First-principles data

Compound  Case  Functional  Remark  ¹⁷O quadrupole coupling C_Q (eQV_zz/h) [MHz]
amorphous InGaZnO4 of low density (5.24 g/cm³)  O atom (bonded to 1 In, 1 Ga and 1 Zn; 3.29 Å from the defect) at an O vacancy holding two H (charge 0; as two H on metals; the missing O was bonded to 2 In and 1 Ga; nearest metals Ga at 1.8 Å, In at 2.3 Å, In at 2.4 Å, Ga at 3.2 Å and Ga at 3.4 Å)  HSE06 on r2SCAN geometries  such values missed their lab check; a learned potential made the glass  4.68